Computed values

## Sr₂RuH₆ (space group Fm3̄m, No. 225)
r2SCAN results
net magnetic moment: 0.00 μB per atom

## LuYO₂Te (space group P4/nmm, No. 129)
r2SCAN results
net magnetic moment: 0.00 μB per atom

## SrNi₃Ge₂ (space group P6₃/mmc, No. 194)
LDA results
net magnetic moment: 0.00 μB per atom

## Ba₂ZnMoO₆ (space group Fm3̄m, No. 225)
HSE06 results
net magnetic moment: 0.00 μB per atom

## SrCaH2Br2 (space group P4mm)
r2SCAN results
net magnetic moment: 0.00 μB per atom

## antimony telluride iodide (space group R3m, No. 160)
r²SCAN+rVV10 results
net magnetic moment: 0.00 μB per atom

## Ta6NbGe (space group Pmm2)
r2SCAN results
net magnetic moment: 0.00 μB per atom

## LiMoCrAl₅ (space group P4/mmm, No. 123)
r2SCAN results
net magnetic moment: 0.00 μB per atom